Formula; Case; Functional; Remark; Result
clean (0001) surface of ruthenium; "reaction Ru(tmm)(CO)3 → C7H5O3Ru* + H* (by C-H scission; Ru(tmm)(CO)3 = tricarbonyl(trimethylenemethane)ruthenium) at a full inhibitor layer of pivalic acid (bound by tBuCOOH → C5H9O2* + ½ H2; 3.8 per nm²), 1.57 nm² cell"; r²SCAN+rVV10; "not checked against measurements; the inhibitors move aside, over an unknown barrier"; reaction energy (from the separated reactants to the adsorbed products) -0.15 eV
the reaction Mo(CH3)Cl4* → MoCl4* + CH3* on Mo(321); -; r²SCAN+rVV10//rev-vdW-DF2; this method puts whole depositions too far uphill; reaction energy (each species adsorbed separately) -1.38 eV